Simulation summary

Crystal, Symmetry, Case, Functional, Remark, Relative change in the (001) interplanar spacing [%]
Zn2SeS, P-4m2, -1% biaxial strain in the (001) plane, DFT (PBEsol), -, 1.189
tetragonal zircon BiVO4, I41/amd, +1.2% biaxial strain in the (001) plane, DFT (PBE), -, -0.716
trirutile-type TiLi2F6, -, under biaxial strain of -3% in the (001) plane, DFT (PBEsol), -, 1.804
K2MnF4, I4/mmm, -1% biaxial strain in the (001) plane, DFT (PBEsol), -, 0.763
Co4RuSi10, I4/mmm, under biaxial strain of +2% in the (001) plane, DFT (PBE), -, -2.655
Ni2ThGe2, I4/mmm, under biaxial strain of +0.75% in the (001) plane, DFT (r2SCAN), -, -0.728
α-WB, -, under biaxial strain of -2% in the (001) plane, DFT-LDA, -, 1.849
NiCo3Si8, I4/mmm, under biaxial strain of +1% in the (001) plane, DFT (PBE), -, -1.141
FeCl2, P4_2/mnm, under biaxial strain of -0.8% in the (001) plane, DFT (PBE), not the ground state, 0.710
α-SnO, P4/nmm, under biaxial strain of +1.6% in the (001) plane, PBE+D3(BJ), -, -1.110
LaMnZn2, P4/mmm, -0.75% biaxial strain in the (001) plane, DFT (PBEsol), -, 0.752
Li2SrNb2O7, I4/mmm, +1% biaxial strain in the (001) plane, DFT (PBEsol), -, -1.363
Ga7As6Sb, I-4m2, +0.8% biaxial strain in the (001) plane, DFT (PBEsol), -, -0.736
Al3RuTi2, I-4m2, under biaxial strain of -1.2% in the (001) plane, DFT (PBEsol), -, 1.183
Al4Cu15, P4/mmm, under biaxial strain of -2% in the (001) plane, DFT (r2SCAN), -, 2.648